compound; symmetry; system; functional; remark; result
cubic BaF2; Fm-3m; La substituting for Ba, 1 in 8; AM05; doubtful: it includes the strain energy of another functional's geometry; substitution energy 2.11 eV
Al3In2As5; No. 160; -; LDA; -; hole mass (harmonic mean over directions) 0.118 m_e